First-principles data

With HSE06, we obtain for C₂H₈NNaO₆P₂ (P1̄, no. 2) a computed electronic band gap of a single layer of 6.21 eV.
With HSE06, we obtain for VO(PO₄) (P4/n, no. 85) a computed electronic band gap of a single layer of 4.03 eV.
Calculations on ScI₃ (R3̄, no. 148) with HSE06 yield a computed electronic band gap of a single layer of 3.18 eV.
With HSE06, we obtain for NaCl·2H2O (P21/c) a computed electronic band gap of a single layer of 5.70 eV.
With HSE06, we obtain for RbNbOBr4 (C2) a computed electronic band gap of a single layer of 2.88 eV.
Calculations on NdBr₃ (Cmcm, no. 63) with HSE06 (remark: 4f levels left out) yield a computed electronic band gap of a single layer of 4.06 eV.
Calculations on AsSe2 (C2/m) with HSE06 yield a computed electronic band gap of a single layer of 1.43 eV.
Calculations on C24H30CdN4O10S2 (C2) with HSE06 yield a computed electronic band gap of a single layer of 5.15 eV.